First-principles data

According to r2SCAN ΔSCF on r2SCAN+rVV10 geometries, a C atom (bonded to 3 H and C; one of 2 alike) of intact adsorbed SiH3(NEt2) on clean Si(100)-p(2×2) surface with asymmetric dimers (at a coverage of 0.85/nm²) (remark: its lab check passed, but had no case like this; at best metastable, as a reacted form is lower) has a C 1s binding energy (referenced to the vacuum level of the adsorbate-free surface, calibrated to one measured line) of 290.18 eV.
According to HSE06 ΔSCF on r2SCAN+rVV10 geometries, a C atom (in C4F6; bonded to 2 F and C, and to O of the surface) of reacted hexafluorobutadiene (inserted into a surface Si-O bond) on dried amorphous SiO2, with strained, exposed Si and 1.4 free OH per nm² (coverage 0.69 per nm²) (remark: its lab check passed, but had no case like this; one small patch, and a learned potential made the glass; the surface is metastable, as it has a lower form; other products may be lower) has a C 1s binding energy (referenced to the vacuum level of the adsorbate-free surface, calibrated to one measured line) of 297.57 eV.
At the r2SCAN ΔSCF on r2SCAN+rVV10 geometries level, a C atom (in C2H7Si; bonded to 3 H and Si; one of 2 alike) of reacted SiHMe3 (split into C2H7Si (on Al and O) and CH3 (on Al)) on bare α-Al2O3(0001) (coverage 0.73 per nm²) (remark: its lab check passed, but had no case like this; other products may be lower) shows a C 1s binding energy (referenced to the vacuum level of the adsorbate-free surface, calibrated to one measured line) of 289.34 eV.
At the RPBE ΔSCF on r2SCAN+rVV10 geometries level, a C atom (in CO; bonded to O, and to Ru of the surface) of reacted CoCp(CO)2 (split into C6H5CoO (on Ru) and CO (on Ru)) on clean (0001) surface of ruthenium (at a coverage of 0.99/nm²) (remark: its lab check passed, but had no case like this; other products may be lower) shows a C 1s core-level binding energy (CLBE, Fermi-level reference, aligned to one measured peak) of 285.47 eV.
According to PBEsol ΔSCF on r2SCAN+rVV10 geometries, a C atom (in C14H17Ru; bonded to H and 2 C, and to 2 Ru of the surface) of reacted Ru(EtCp)2 (split into C14H17Ru (on Al and Ru) and H (on Ru)) on bare, unpassivated (110) RuAl (at a coverage of 1.00/nm²) (remark: its lab check passed, but had no case like this; other products may be lower) has a C 1s core-level binding energy (CLBE, Fermi-level reference, aligned to one measured peak) of 284.81 eV.
According to HSE06 ΔSCF on r2SCAN+rVV10 geometries, a C atom (bonded to 2 O and C) of intact adsorbed EtCOOH on hydroxylated (-111) surface of monoclinic HfO2 with 2.3 terminal and 2.3 bridging OH groups per nm² (at a coverage of 0.76/nm²) (remark: its lab check passed, but had no case like this; at best metastable, as a reacted form is lower; less sure, as electrons probably drifted into a level that the hole pulls down) has a C 1s binding energy (referenced to the vacuum level of the adsorbate-free surface, calibrated to one measured line) of 294.51 eV.
According to r2SCAN ΔSCF on r2SCAN+rVV10 geometries, a C atom (in C8H8O2Ru; bonded to O and Ru) of reacted tricarbonyl(1,3-cyclohexadiene)ruthenium (split into C8H8O2Ru (on Mo and O) and CO (on Mo)) on Mo(110) with half a monolayer of O adsorbed at three-fold hollows in a (2×1) pattern (at a coverage of 0.89/nm²) (remark: its lab check passed, but had no case like this; other products may be lower) has a C 1s core-level binding energy (CLBE, Fermi-level reference, aligned to one measured peak) of 285.86 eV.
At the HSE06 ΔSCF on r2SCAN+rVV10 geometries level, a C atom (bonded to 3 H and N; one of 8 alike) of gaseous tetrakis(dimethylamido)zirconium (Zr(NMe2)4) (isolated molecule) (remark: its lab check passed, but lacked some of these elements) shows a C 1s CEBE (vs. vacuum, calibrated to one measured line) of 290.84 eV and a C 1s binding energy shift relative to C bonded to 4 H in gas-phase CH4 of 0.00 eV.